Simulation summary

## SrSnN [#129]
HSE12s results
near-Fermi-level density of states (DOS, window half-width ≈ 0.2 eV): 0.155 states/eV per atom
G_VRH: 40.87 GPa
E_VRH: 102.6 GPa
second-order elastic constant C11: 94.12 GPa
second-order elastic constant C12: 52.36 GPa
second-order elastic constant C13: 33.77 GPa

## TiNbCN [#119]
vdW-DF3-opt1 results
near-Fermi-level density of states (DOS, window half-width ≈ 0.2 eV): 0.369 states/eV per atom